SOGGA gives the (100) surface of AgCuAl (space group P21/m) (8.2 Å film) a density of states within about 0.2 eV of the Fermi energy of 0.317 states/eV per atom.
r2SCAN predicts that the (001) surface of Sr2AgGe2 (space group C2/m) (9.8 Å film) has a density of states within about 0.2 eV of the Fermi energy of 0.680 states/eV per atom.
HSE06 predicts that a Ba₄InO(001) slab (space group I4₁/a, #88) (18.0 Å slab) has a density of states within about 0.2 eV of the Fermi energy of 0.846 states/eV per atom.
r2SCAN gives a MgPd₅Zn₂(100) slab (space group I4/mmm, #139) (8.2 Å slab) a density of states within about 0.2 eV of the Fermi energy of 0.232 states/eV per atom.
HSE06 gives the (101) surface of Ta4Ir5Zn (space group P4/mmm) (11.4 Å film) a density of states within about 0.2 eV of the Fermi energy of 0.482 states/eV per atom.
r2SCAN gives a BaPdGe(001) slab (space group P2₁3, #198) (6.7 Å slab) a density of states within about 0.2 eV of the Fermi energy of 0.517 states/eV per atom.
optB88-vdW gives a Fe₄ZnGa(010) slab (space group C2/m, #12) (8.1 Å slab) a density of states within about 0.2 eV of the Fermi energy of 0.694 states/eV per atom, a spin polarization near the Fermi level of -30.17 % and a largest atomic spin magnetic moment of 2.620 μB.
PBEsol predicts that the (001) surface of NiBiSe (space group P213) (9.2 Å film) has a density of states within about 0.2 eV of the Fermi energy of 0.513 states/eV per atom.
r2SCAN gives a Co₈Al(100) slab (space group I4/mmm, #139) (11.1 Å slab) a density of states within about 0.2 eV of the Fermi energy of 0.744 states/eV per atom, a spin polarization near the Fermi level of -65.18 % and a largest atomic spin magnetic moment of 2.070 μB.
PBEsol predicts that the (110) surface of Y4AgAl3 (space group P4/mmm) (12.6 Å film) has a density of states within about 0.2 eV of the Fermi energy of 0.711 states/eV per atom.
PBEsol gives ScTa₂Ru (space group Immm, #71) a density of states within about 0.2 eV of the Fermi energy of 0.743 states/eV per atom, a mean magnitude of the group velocity on the Fermi surface of 4.012 10⁵ m/s, a G_VRH of 83.42 GPa, a Hill-averaged Young's modulus of 216.4 GPa, a Poisson's ratio (Voigt–Reuss–Hill average) of 0.297 and a longitudinal wave speed cL in a polycrystal of 4.825 km s⁻¹.
SCAN+rVV10 predicts that a RuPdP(110) slab (space group F4̄3m, #216) (7.8 Å slab) has a density of states within about 0.2 eV of the Fermi energy of 0.542 states/eV per atom.
r2SCAN gives a Mg₄Pd₃Au(112̄0) slab (space group R3̄m, #166) (4.5 Å slab) (remark: doubtful) a density of states within about 0.2 eV of the Fermi energy of 0.359 states/eV per atom.
HSE06 predicts that the (010) surface of Y2FeC2 (space group C2/m) (10.0 Å film) has a density of states within about 0.2 eV of the Fermi energy of 0.216 states/eV per atom, a spin polarization near the Fermi level of 52.92 % and a largest atomic spin magnetic moment of 2.430 μB.
LDA gives MoPt₄ (space group I4/m, #87) a density of states within about 0.2 eV of the Fermi energy of 0.923 states/eV per atom.
r2SCAN gives a (110)-oriented slab of Hf₂RhZn (~9 Å thick) a density of states within about 0.2 eV of the Fermi energy of 0.705 states/eV per atom.